| Crystal | Space group | Method | Result |
|---|---|---|---|
| Bi2Ir2O7 | Fd-3m | r²SCAN | volume 13 Å³/atom |
| MnSbSe2I | C2/m | r2SCAN+rVV10 | density 5.68 g/cm³; energy above competing phases -2 meV/atom; cohesive energy 3.22 eV/atom |